Simulation summary

At the DD-PBE0 on HSE06 geometries level, a nickel-for-silicon substitution in zinc-blende Si0.5Ge0.5 (space group F-43m, #216) (an ordered alloy, charge +1, spin 1/2, about C3v symmetry, nucleus: Si with 4 Ge at 2.40 to 2.41 Å, 3.91 Å from the atom with the most spin, mean of 3 alike) (remark: sensitive to the k-mesh; rough, as it's sensitive to the k-mesh; the isotropic part lacks core polarization) shows a ²⁹Si isotropic hf coupling (A_xx + A_yy + A_zz)/3 of -6.47 MHz and a ²⁹Si dipolar hyperfine coupling T (A∥ = a_iso + 2T) of -2.12 MHz.
At the PBEsol on HSE06 geometries level, a palladium-for-silicon substitution in beta-silicon nitride (space group P63/m, #176) (charge -2, spin 1, about Cs symmetry, nucleus: Si with 4 N at 1.66 to 1.75 Å, 3.19 Å from the atom with the most spin, mean of 2 alike) (remark: the isotropic part lacks core polarization) shows a ²⁹Si isotropic hf coupling (A_xx + A_yy + A_zz)/3 of 3.17 MHz and a ²⁹Si dipolar hyperfine coupling T (A∥ = a_iso + 2T) of -0.73 MHz.